Relaxed structures from a DFT study of a neutral S atom on Si's site in clean Si(001)-2×1, strained by +3.0% in its plane

They can include metastable forms and reference structures, such as a clean host or a free molecule. Learned potentials proposed many of the starting structures, and made any amorphous part.

A slab (H32SSi223), relaxed in r2SCAN+rVV10 with the first 64 atoms held:
256
Lattice="15.836 0 0 0 15.836 0 0 0 30" pbc="T T F"
H 1.154 1.98 6
H 2.805 1.98 6
H 5.113 1.98 6
H 6.764 1.98 6
H 9.072 1.98 6
H 10.723 1.98 6
H 13.031 1.98 6
H 14.682 1.98 6
H 1.154 5.939 6
H 2.805 5.939 6
H 5.113 5.939 6
H 6.764 5.939 6
H 9.072 5.939 6
H 10.723 5.939 6
H 13.031 5.939 6
H 14.682 5.939 6
H 1.154 9.898 6
H 2.805 9.898 6
H 5.113 9.898 6
H 6.764 9.898 6
H 9.072 9.898 6
H 10.723 9.898 6
H 13.031 9.898 6
H 14.682 9.898 6
H 1.154 13.857 6
H 2.805 13.857 6
H 5.113 13.857 6
H 6.764 13.857 6
H 9.072 13.857 6
H 10.723 13.857 6
H 13.031 13.857 6
H 14.682 13.857 6
Si 0 1.98 6.942
Si 3.959 1.98 6.942
Si 7.918 1.98 6.942
Si 11.877 1.98 6.942
Si 0 5.939 6.942
Si 3.959 5.939 6.942
Si 7.918 5.939 6.942
Si 11.877 5.939 6.942
Si 0 9.898 6.942
Si 3.959 9.898 6.942
Si 7.918 9.898 6.942
Si 11.877 9.898 6.942
Si 0 13.857 6.942
Si 3.959 13.857 6.942
Si 7.918 13.857 6.942
Si 11.877 13.857 6.942
Si 0 0 8.273
Si 3.959 0 8.273
Si 7.918 0 8.273
Si 11.877 0 8.273
Si 0 3.959 8.273
Si 3.959 3.959 8.273
Si 7.918 3.959 8.273
Si 11.877 3.959 8.273
Si 0 7.918 8.273
Si 3.959 7.918 8.273
Si 7.918 7.918 8.273
Si 11.877 7.918 8.273
Si 0 11.877 8.273
Si 3.959 11.877 8.273
Si 7.918 11.877 8.273
Si 11.877 11.877 8.273
Si 1.982 0.003 9.6
Si 5.938 -0.001 9.604
Si 9.898 -0.001 9.596
Si 13.855 0.002 9.607
Si 1.98 3.959 9.598
Si 5.938 3.958 9.603
Si 9.897 3.957 9.595
Si 13.856 3.959 9.605
Si 1.98 7.917 9.598
Si 5.938 7.919 9.602
Si 9.898 7.919 9.595
Si 13.856 7.917 9.605
Si 1.981 11.876 9.599
Si 5.938 11.878 9.603
Si 9.898 11.878 9.595
Si 13.855 11.876 9.606
Si 1.983 1.985 10.93
Si 5.937 1.98 10.935
Si 9.898 1.98 10.921
Si 13.854 1.984 10.942
Si 1.979 5.937 10.923
Si 5.936 5.938 10.931
Si 9.899 5.938 10.916
Si 13.858 5.937 10.936
Si 1.98 9.893 10.926
Si 5.937 9.898 10.932
Si 9.899 9.897 10.918
Si 13.856 9.894 10.938
Si 1.979 13.857 10.921
Si 5.937 13.857 10.934
Si 9.898 13.857 10.92
Si 13.857 13.857 10.935
Si 7.926 5.938 12.246
Si 7.926 9.906 12.247
Si 0.008 1.978 12.26
Si 3.959 1.984 12.268
Si 7.926 1.97 12.251
Si 11.861 1.982 12.266
Si 0.008 5.936 12.258
Si 3.953 5.937 12.256
Si 11.866 5.937 12.255
Si 0.008 9.896 12.259
Si 3.956 9.897 12.261
Si 11.865 9.899 12.259
Si 0.008 13.856 12.256
Si 3.95 13.858 12.254
Si 7.926 13.857 12.252
Si 11.869 13.857 12.254
Si 3.943 -0.001 13.587
Si 0.014 3.958 13.586
Si 3.953 3.972 13.603
Si 7.932 3.957 13.569
Si 11.869 3.971 13.599
Si 0.008 7.914 13.586
Si 3.941 7.908 13.589
Si 7.926 7.92 13.564
Si 11.87 7.91 13.585
Si 0.013 11.876 13.584
Si 3.946 11.879 13.584
Si 7.932 11.88 13.581
Si 11.872 11.879 13.584
Si 0.008 15.833 13.586
Si 7.926 15.833 13.585
Si 11.865 15.834 13.586
Si 5.971 3.941 14.9
Si 9.874 3.935 14.948
Si 1.981 3.952 14.946
Si 13.862 3.953 14.895
Si 1.975 7.918 14.944
Si 5.952 7.944 14.881
Si 13.853 7.918 14.892
Si 9.878 7.951 14.928
Si 1.98 11.877 14.939
Si 5.94 11.887 14.876
Si 9.902 11.886 14.93
Si 13.861 11.877 14.887
Si 1.975 15.831 14.94
Si 5.934 15.829 14.884
Si 9.895 15.827 14.935
Si 13.852 15.831 14.888
Si 5.93 1.964 16.215
Si 13.86 1.972 16.207
Si 13.854 5.935 16.199
Si 5.9 5.954 16.174
Si 9.951 5.955 16.227
Si 5.923 9.914 16.2
Si 13.86 9.899 16.204
Si 5.933 13.854 16.205
Si 13.857 13.854 16.206
Si 1.975 1.971 16.282
Si 9.906 1.96 16.289
Si 1.981 5.935 16.272
Si 1.974 9.898 16.278
Si 9.908 9.915 16.278
Si 1.976 13.853 16.281
Si 9.9 13.854 16.282
S 7.865 5.992 17.53
Si 7.875 9.912 17.534
Si 7.88 1.932 17.558
Si 3.991 1.967 17.575
Si 11.925 1.967 17.575
Si 15.796 1.97 17.576
Si 3.996 5.932 17.6
Si 11.922 5.934 17.605
Si 15.796 5.935 17.581
Si 3.99 9.902 17.569
Si 11.923 9.903 17.571
Si 15.795 9.894 17.573
Si 3.994 13.849 17.57
Si 7.875 13.843 17.561
Si 11.918 13.851 17.57
Si 15.794 13.853 17.572
Si 3.98 3.942 18.903
Si 11.924 3.94 18.905
Si 15.769 3.951 18.896
Si 4.015 7.924 18.894
Si 11.959 7.927 18.9
Si 15.803 7.915 18.9
Si 7.892 7.984 18.921
Si 3.984 11.875 18.902
Si 7.843 11.871 18.902
Si 11.91 11.876 18.903
Si 15.764 11.874 18.897
Si 4.024 15.824 18.901
Si 7.882 15.803 18.913
Si 11.948 15.825 18.903
Si 15.804 15.828 18.903
Si 7.869 3.806 19.005
Si 1.947 3.953 20.123
Si 9.901 3.975 20.13
Si 1.998 7.911 20.116
Si 9.933 7.887 20.1
Si 1.949 11.871 20.114
Si 9.868 11.873 20.104
Si 2.002 15.827 20.116
Si 9.92 15.821 20.108
Si 13.845 3.954 20.349
Si 5.942 7.884 20.332
Si 13.888 7.91 20.35
Si 5.908 11.868 20.337
Si 13.835 11.868 20.342
Si 5.956 15.82 20.343
Si 13.882 15.827 20.345
Si 5.884 3.956 20.36
Si 1.976 1.968 21.4
Si 9.861 1.955 21.394
Si 1.978 5.934 21.398
Si 9.884 5.94 21.421
Si 1.974 9.892 21.393
Si 9.869 9.895 21.376
Si 1.979 13.847 21.399
Si 9.887 13.848 21.398
Si 5.932 1.959 21.719
Si 13.865 1.971 21.715
Si 5.932 5.929 21.732
Si 13.86 5.932 21.723
Si 5.941 9.886 21.703
Si 13.855 9.889 21.716
Si 5.93 13.843 21.72
Si 13.863 13.846 21.717
Si 3.824 1.879 22.908
Si 11.746 1.898 22.882
Si 0.13 2.062 22.914
Si 8.03 2.071 22.912
Si 0.131 5.84 22.913
Si 8.033 5.838 22.922
Si 3.821 6.027 22.912
Si 11.752 6.02 22.911
Si 3.827 9.781 22.895
Si 11.733 9.782 22.879
Si 0.126 9.972 22.908
Si 8.037 9.964 22.897
Si 0.131 13.757 22.909
Si 8.034 13.758 22.904
Si 3.828 13.94 22.909
Si 11.752 13.925 22.892
Si 2.96 3.952 23.59
Si 10.853 3.958 23.569
Si 1.011 7.907 23.594
Si 8.915 7.902 23.593
Si 2.971 11.862 23.578
Si 10.865 11.855 23.562
Si 1.003 15.827 23.593
Si 8.889 15.831 23.584
Si 11.127 0.001 24.183
Si 0.743 11.861 24.249
Si 8.646 11.859 24.23
Si 0.732 3.952 24.265
Si 8.632 3.951 24.275
Si 3.241 7.911 24.283
Si 11.145 7.909 24.258
Si 3.235 15.826 24.271

A slab (H32SSi223), relaxed in r2SCAN+rVV10 with the first 64 atoms held:
256
Lattice="15.836 0 0 0 15.836 0 0 0 30" pbc="T T F"
H 1.154 1.98 6
H 2.805 1.98 6
H 5.113 1.98 6
H 6.764 1.98 6
H 9.072 1.98 6
H 10.723 1.98 6
H 13.031 1.98 6
H 14.682 1.98 6
H 1.154 5.939 6
H 2.805 5.939 6
H 5.113 5.939 6
H 6.764 5.939 6
H 9.072 5.939 6
H 10.723 5.939 6
H 13.031 5.939 6
H 14.682 5.939 6
H 1.154 9.898 6
H 2.805 9.898 6
H 5.113 9.898 6
H 6.764 9.898 6
H 9.072 9.898 6
H 10.723 9.898 6
H 13.031 9.898 6
H 14.682 9.898 6
H 1.154 13.857 6
H 2.805 13.857 6
H 5.113 13.857 6
H 6.764 13.857 6
H 9.072 13.857 6
H 10.723 13.857 6
H 13.031 13.857 6
H 14.682 13.857 6
Si 0 1.98 6.942
Si 3.959 1.98 6.942
Si 7.918 1.98 6.942
Si 11.877 1.98 6.942
Si 0 5.939 6.942
Si 3.959 5.939 6.942
Si 7.918 5.939 6.942
Si 11.877 5.939 6.942
Si 0 9.898 6.942
Si 3.959 9.898 6.942
Si 7.918 9.898 6.942
Si 11.877 9.898 6.942
Si 0 13.857 6.942
Si 3.959 13.857 6.942
Si 7.918 13.857 6.942
Si 11.877 13.857 6.942
Si 0 0 8.273
Si 3.959 0 8.273
Si 7.918 0 8.273
Si 11.877 0 8.273
Si 0 3.959 8.273
Si 3.959 3.959 8.273
Si 7.918 3.959 8.273
Si 11.877 3.959 8.273
Si 0 7.918 8.273
Si 3.959 7.918 8.273
Si 7.918 7.918 8.273
Si 11.877 7.918 8.273
Si 0 11.877 8.273
Si 3.959 11.877 8.273
Si 7.918 11.877 8.273
Si 11.877 11.877 8.273
Si 1.98 0 9.595
Si 5.94 0 9.603
Si 9.897 0 9.595
Si 13.857 0 9.603
Si 1.98 3.956 9.594
Si 5.944 3.956 9.607
Si 9.891 3.96 9.605
Si 13.858 3.956 9.603
Si 1.979 7.918 9.596
Si 5.939 7.918 9.597
Si 9.896 7.918 9.592
Si 13.857 7.918 9.604
Si 1.98 11.881 9.594
Si 5.944 11.881 9.606
Si 9.89 11.875 9.606
Si 13.858 11.879 9.603
Si 1.98 1.978 10.919
Si 5.939 1.979 10.938
Si 9.903 1.979 10.924
Si 13.861 1.979 10.934
Si 1.972 5.936 10.913
Si 5.918 5.95 10.934
Si 13.863 5.937 10.93
Si 9.911 5.956 10.932
Si 1.972 9.9 10.913
Si 5.916 9.887 10.933
Si 9.909 9.879 10.933
Si 13.863 9.899 10.93
Si 1.98 13.858 10.919
Si 5.939 13.858 10.938
Si 9.903 13.857 10.924
Si 13.86 13.857 10.934
Si 7.931 1.978 12.248
Si 7.914 5.865 12.215
Si 7.91 9.971 12.215
Si 7.93 13.858 12.248
Si 0.012 1.978 12.254
Si 3.95 1.976 12.253
Si 11.875 1.977 12.254
Si 0.01 5.936 12.254
Si 3.935 5.93 12.252
Si 11.884 5.933 12.257
Si 0.01 9.9 12.254
Si 3.935 9.906 12.252
Si 11.884 9.903 12.258
Si 0.012 13.858 12.254
Si 3.95 13.86 12.253
Si 11.875 13.86 12.254
Si 0.019 0 13.581
Si 3.954 0 13.584
Si 7.939 0 13.587
Si 11.876 0 13.585
Si 7.93 3.944 13.606
Si 0.013 3.957 13.58
Si 3.942 3.953 13.581
Si 11.871 3.954 13.583
Si 0.027 7.918 13.573
Si 3.929 7.919 13.556
S 7.899 7.919 13.555
Si 11.913 7.918 13.566
Si 0.013 11.879 13.581
Si 3.943 11.883 13.581
Si 7.93 11.892 13.607
Si 11.872 11.882 13.583
Si 1.987 0 14.937
Si 5.947 0 14.881
Si 9.909 -0.001 14.937
Si 13.868 0 14.884
Si 5.931 3.945 14.882
Si 9.906 3.948 14.939
Si 1.978 3.956 14.937
Si 13.861 3.956 14.884
Si 1.984 7.917 14.939
Si 5.864 7.922 14.903
Si 13.887 7.919 14.888
Si 1.978 11.881 14.937
Si 5.932 11.892 14.883
Si 9.907 11.889 14.939
Si 13.861 11.881 14.884
Si 10.061 7.914 15.021
Si 5.946 1.972 16.203
Si 13.864 1.978 16.199
Si 5.967 5.926 16.183
Si 13.867 5.938 16.194
Si 5.967 9.912 16.185
Si 13.866 9.9 16.194
Si 5.945 13.864 16.204
Si 13.864 13.859 16.2
Si 1.986 1.977 16.277
Si 9.905 1.972 16.283
Si 1.988 5.937 16.269
Si 9.898 5.918 16.281
Si 1.988 9.898 16.27
Si 9.899 9.916 16.28
Si 1.986 13.858 16.276
Si 9.905 13.863 16.281
Si 4.015 5.952 17.548
Si 4.014 9.885 17.549
Si 4.007 1.976 17.565
Si 7.885 1.98 17.567
Si 11.929 1.976 17.566
Si 15.802 1.981 17.565
Si 7.886 5.939 17.569
Si 11.932 5.947 17.56
Si 15.804 5.938 17.562
Si 7.886 9.897 17.569
Si 11.931 9.89 17.56
Si 15.804 9.898 17.562
Si 4.006 13.86 17.564
Si 7.884 13.856 17.566
Si 11.928 13.86 17.566
Si 15.803 13.855 17.565
Si 4 0 18.894
Si 7.851 0 18.893
Si 11.918 0 18.894
Si 15.77 0 18.889
Si 4.054 3.963 18.878
Si 7.897 3.958 18.893
Si 11.963 3.959 18.886
Si 15.816 3.96 18.89
Si 4.005 7.918 18.888
Si 7.85 7.918 18.892
Si 11.914 7.919 18.892
Si 15.768 7.918 18.885
Si 4.053 11.874 18.878
Si 7.897 11.878 18.893
Si 11.961 11.878 18.886
Si 15.816 11.875 18.89
Si 9.878 0.001 20.097
Si 2.025 3.967 20.086
Si 9.939 3.963 20.094
Si 1.96 7.917 20.088
Si 9.875 7.919 20.097
Si 2.024 11.866 20.087
Si 9.938 11.873 20.095
Si 1.96 15.834 20.095
Si 5.92 0 20.34
Si 13.84 0 20.338
Si 5.976 3.962 20.337
Si 13.897 3.964 20.338
Si 5.921 7.918 20.339
Si 13.839 7.919 20.336
Si 5.976 11.873 20.336
Si 13.896 11.872 20.337
Si 1.998 1.982 21.374
Si 9.91 1.982 21.38
Si 1.991 5.94 21.376
Si 9.905 5.939 21.382
Si 1.991 9.892 21.378
Si 9.905 9.897 21.383
Si 1.996 13.849 21.373
Si 9.91 13.856 21.379
Si 5.95 1.982 21.712
Si 13.867 1.983 21.71
Si 5.949 5.939 21.716
Si 13.867 5.941 21.715
Si 5.949 9.897 21.715
Si 13.867 9.896 21.715
Si 5.949 13.853 21.711
Si 13.867 13.853 21.71
Si 0.144 1.893 22.885
Si 8.06 1.888 22.894
Si 3.841 2.08 22.896
Si 11.758 2.077 22.896
Si 3.837 5.849 22.897
Si 11.757 5.849 22.899
Si 0.144 6.041 22.897
Si 8.058 6.035 22.903
Si 0.143 9.796 22.898
Si 8.057 9.8 22.904
Si 3.839 9.989 22.898
Si 11.757 9.988 22.899
Si 3.84 13.756 22.895
Si 11.757 13.759 22.896
Si 0.145 13.942 22.886
Si 8.061 13.947 22.893
Si 2.978 0 23.59
Si 10.884 0.001 23.589
Si 1.021 3.967 23.586
Si 8.934 3.962 23.597
Si 2.958 7.92 23.597
Si 10.877 7.919 23.603
Si 1.023 11.868 23.588
Si 8.934 11.872 23.598
Si 0.757 -0.001 24.208
Si 8.662 -0.001 24.237
Si 3.241 3.964 24.245
Si 11.159 3.962 24.246
Si 3.244 11.874 24.249
Si 11.159 11.875 24.247
Si 0.735 7.918 24.263
Si 8.651 7.917 24.261

A slab (H32SSi223), relaxed in r2SCAN+rVV10 with the first 64 atoms held:
256
Lattice="15.836 0 0 0 15.836 0 0 0 30" pbc="T T F"
H 1.154 1.98 6
H 2.805 1.98 6
H 5.113 1.98 6
H 6.764 1.98 6
H 9.072 1.98 6
H 10.723 1.98 6
H 13.031 1.98 6
H 14.682 1.98 6
H 1.154 5.939 6
H 2.805 5.939 6
H 5.113 5.939 6
H 6.764 5.939 6
H 9.072 5.939 6
H 10.723 5.939 6
H 13.031 5.939 6
H 14.682 5.939 6
H 1.154 9.898 6
H 2.805 9.898 6
H 5.113 9.898 6
H 6.764 9.898 6
H 9.072 9.898 6
H 10.723 9.898 6
H 13.031 9.898 6
H 14.682 9.898 6
H 1.154 13.857 6
H 2.805 13.857 6
H 5.113 13.857 6
H 6.764 13.857 6
H 9.072 13.857 6
H 10.723 13.857 6
H 13.031 13.857 6
H 14.682 13.857 6
Si 0 1.98 6.942
Si 3.959 1.98 6.942
Si 7.918 1.98 6.942
Si 11.877 1.98 6.942
Si 0 5.939 6.942
Si 3.959 5.939 6.942
Si 7.918 5.939 6.942
Si 11.877 5.939 6.942
Si 0 9.898 6.942
Si 3.959 9.898 6.942
Si 7.918 9.898 6.942
Si 11.877 9.898 6.942
Si 0 13.857 6.942
Si 3.959 13.857 6.942
Si 7.918 13.857 6.942
Si 11.877 13.857 6.942
Si 0 0 8.273
Si 3.959 0 8.273
Si 7.918 0 8.273
Si 11.877 0 8.273
Si 0 3.959 8.273
Si 3.959 3.959 8.273
Si 7.918 3.959 8.273
Si 11.877 3.959 8.273
Si 0 7.918 8.273
Si 3.959 7.918 8.273
Si 7.918 7.918 8.273
Si 11.877 7.918 8.273
Si 0 11.877 8.273
Si 3.959 11.877 8.273
Si 7.918 11.877 8.273
Si 11.877 11.877 8.273
Si 1.98 0 9.595
Si 5.941 0 9.605
Si 9.898 0 9.597
Si 13.858 0 9.604
Si 5.941 3.95 9.601
Si 1.98 3.954 9.594
Si 9.889 3.966 9.612
Si 13.859 3.957 9.604
Si 1.979 7.918 9.596
Si 5.936 7.918 9.592
Si 9.897 7.918 9.592
Si 13.858 7.918 9.606
Si 1.98 11.882 9.594
Si 5.941 11.887 9.601
Si 9.889 11.87 9.613
Si 13.859 11.879 9.604
Si 1.984 1.977 10.92
Si 5.943 1.979 10.94
Si 9.908 1.981 10.926
Si 13.865 1.979 10.935
Si 1.969 5.934 10.911
Si 5.902 5.943 10.917
Si 13.863 5.937 10.932
Si 9.908 5.969 10.947
Si 1.969 9.902 10.911
Si 5.901 9.893 10.917
Si 9.908 9.867 10.947
Si 13.863 9.899 10.932
Si 1.984 13.858 10.92
Si 5.943 13.858 10.94
Si 9.908 13.855 10.926
Si 13.865 13.858 10.935
Si 7.883 5.905 12.212
Si 7.882 9.931 12.211
Si 0.017 1.978 12.257
Si 3.955 1.976 12.255
Si 7.937 1.988 12.252
Si 11.881 1.978 12.258
Si 0.013 5.935 12.257
Si 3.931 5.927 12.25
Si 11.889 5.938 12.269
Si 0.013 9.9 12.257
Si 3.93 9.909 12.25
Si 11.889 9.898 12.269
Si 7.937 13.848 12.252
Si 0.017 13.858 12.257
Si 3.955 13.861 12.255
Si 11.881 13.859 12.258
S 7.777 7.918 13.497
Si 0.028 0 13.585
Si 3.961 0 13.588
Si 7.948 0 13.591
Si 11.885 0 13.589
Si 0.021 3.957 13.585
Si 3.947 3.953 13.583
Si 7.937 3.967 13.612
Si 11.882 3.956 13.587
Si 0.051 7.918 13.577
Si 3.918 7.919 13.551
Si 11.965 7.918 13.583
Si 0.021 11.879 13.584
Si 3.948 11.884 13.583
Si 7.937 11.868 13.612
Si 11.883 11.881 13.587
Si 1.996 0 14.941
Si 5.957 0 14.884
Si 9.92 0 14.942
Si 13.878 0 14.889
Si 5.936 3.947 14.884
Si 1.986 3.956 14.942
Si 9.92 3.957 14.945
Si 13.872 3.957 14.891
Si 1.995 7.917 14.945
Si 5.87 7.919 14.863
Si 13.929 7.919 14.896
Si 1.986 11.88 14.942
Si 5.937 11.888 14.885
Si 9.921 11.879 14.945
Si 13.872 11.879 14.891
Si 10.207 7.917 15.106
Si 5.958 1.973 16.207
Si 13.877 1.978 16.206
Si 5.986 5.933 16.179
Si 13.887 5.937 16.204
Si 5.985 9.903 16.178
Si 13.886 9.9 16.204
Si 5.958 13.862 16.207
Si 13.877 13.858 16.206
Si 1.997 1.978 16.283
Si 9.918 1.976 16.285
Si 2.002 5.937 16.277
Si 9.94 5.915 16.306
Si 2.002 9.899 16.277
Si 9.94 9.92 16.306
Si 1.997 13.858 16.282
Si 9.918 13.86 16.284
Si 4.02 1.977 17.569
Si 7.899 1.981 17.57
Si 11.943 1.977 17.573
Si 15.815 1.981 17.573
Si 7.909 5.945 17.567
Si 11.962 5.934 17.587
Si 15.822 5.936 17.574
Si 4.033 5.955 17.55
Si 4.032 9.881 17.551
Si 7.909 9.891 17.567
Si 11.961 9.902 17.586
Si 15.822 9.901 17.574
Si 4.02 13.859 17.569
Si 7.899 13.855 17.569
Si 11.943 13.859 17.573
Si 15.816 13.856 17.573
Si 4.015 0 18.9
Si 7.866 0 18.895
Si 11.933 0 18.901
Si 15.785 0 18.897
Si 4.072 3.965 18.881
Si 7.915 3.961 18.894
Si 11.99 3.95 18.906
Si 15.834 3.958 18.902
Si 4.021 7.918 18.896
Si 7.869 7.918 18.896
Si 11.937 7.918 18.904
Si 15.785 7.918 18.896
Si 4.072 11.87 18.881
Si 7.915 11.875 18.894
Si 11.99 11.886 18.906
Si 15.834 11.878 18.902
Si 1.976 0 20.102
Si 9.892 0 20.102
Si 2.045 3.966 20.093
Si 9.958 3.962 20.101
Si 1.978 7.918 20.098
Si 9.895 7.919 20.103
Si 2.045 11.869 20.094
Si 9.958 11.874 20.101
Si 5.938 0 20.343
Si 13.856 0 20.347
Si 5.995 3.963 20.34
Si 5.94 7.918 20.344
Si 13.859 7.918 20.35
Si 5.995 11.872 20.34
Si 13.918 3.957 20.355
Si 13.918 11.879 20.355
Si 2.016 1.983 21.383
Si 9.925 1.981 21.386
Si 2.01 5.94 21.386
Si 9.924 5.939 21.389
Si 2.011 9.895 21.387
Si 9.924 9.897 21.39
Si 2.016 13.852 21.383
Si 9.924 13.855 21.386
Si 5.969 1.982 21.716
Si 13.887 1.978 21.726
Si 5.968 5.939 21.721
Si 13.886 5.939 21.726
Si 5.968 9.897 21.72
Si 13.886 9.897 21.727
Si 5.968 13.854 21.716
Si 13.887 13.858 21.727
Si 0.166 1.889 22.902
Si 8.076 1.887 22.902
Si 3.862 2.077 22.901
Si 11.773 2.075 22.905
Si 3.858 5.847 22.904
Si 11.773 5.847 22.908
Si 0.163 6.034 22.907
Si 8.077 6.034 22.908
Si 0.163 9.801 22.907
Si 8.076 9.802 22.909
Si 3.859 9.989 22.905
Si 11.774 9.99 22.908
Si 3.861 13.759 22.901
Si 11.773 13.761 22.906
Si 0.166 13.946 22.902
Si 8.077 13.947 22.902
Si 2.997 0 23.601
Si 10.898 0 23.603
Si 1.04 3.962 23.603
Si 8.95 3.96 23.604
Si 2.984 7.919 23.608
Si 10.897 7.919 23.611
Si 1.04 11.873 23.603
Si 8.95 11.874 23.606
Si 0.773 -0.001 24.237
Si 8.673 -0.001 24.249
Si 3.265 3.961 24.254
Si 11.174 3.96 24.256
Si 0.759 7.918 24.262
Si 8.67 7.918 24.264
Si 3.265 11.876 24.255
Si 11.175 11.876 24.258
